formula  space group  system  theory  remark  result
4H-silicon carbide  -  Si-site Ni (NiSi) (site 2 of 2), 1 in 16  MS1  doubtful: the moment doesn't fit the electron count, so bands are partly filled on this k-mesh  M_tot per cell 1.668 μ_B; largest local spin magnetic moment μ_spin 1.009 μ_B
rhombohedral TaNb2Se3  #155  -  DFT (PBEsol)  -  V/N 17.2 Å3/atom